Crystal; Case; Functional; Number of Mo lattice sites left unoccupied; Number of S lattice sites left unoccupied; Final N_int + N_off-site + N_antisite; Number of atoms that replaced another atom of the same element; Final distance of the primary recoil atom from its original lattice site [Å]
molybdenum disulphide; S primary knock-on atom (PKA), 2H polytype, 3 Mo bonds, 150-atom cell, 0 K, lattice relaxed with r2SCAN+rVV10, recoil direction [-0.11 -0.89 1 -0.55], 104° from a bond, straight path passing 1.1 Å from the S atom 4.7 Å ahead, single trajectory, initial kinetic energy 14.3 eV; r²SCAN molecular dynamics; 0.00; 1; 2; 0.00; 5.1